Hf2InN in P6_3/mmc, dilute P solute by DFT (r2SCAN) => E_sol(P_N) -1.68 eV, N-site substitutional solution enthalpy of P at solute saturation 1.10 eV, P_N defect relaxation volume ΔV_rel 14.1 Å³
rock-salt MnN, dilute P solute by DFT (r2SCAN) => E_sol(P_N) 1.90 eV, N-site substitutional solution enthalpy of P at solute saturation 3.01 eV, P_N defect relaxation volume ΔV_rel 11.8 Å³
ZnTi3N2 in P6_3/mmc, dilute P solute by DFT (r2SCAN) => E_sol(P_N) 0.14 eV, N-site substitutional solution enthalpy of P at solute saturation 2.67 eV, P_N defect relaxation volume ΔV_rel 10.6 Å³
TiMoN2 in Pmmn, dilute P solute by DFT (r2SCAN) => E_sol(P_N) 2.84 eV, N-site substitutional solution enthalpy of P at solute saturation 4.27 eV, P_N defect relaxation volume ΔV_rel 10.7 Å³